Q: What does HSE06 give for Cs2Zn2SnTe4 [No. 12]?
A: The calculated bandgap is 1.01 eV.

Task: estimate the HSE06 result for Pt6Zn2N [P4/mmm] (on the lattice of Ni6Zn2N).
Answer: calculated bandgap 0.00 eV